- BaLa5Ir3 in C2/m: r2SCAN density 7.38 g/cm³, energy above competing phases 15 meV/atom, cohesive energy 5.42 eV/atom, states at Fermi level 0.72 per eV per atom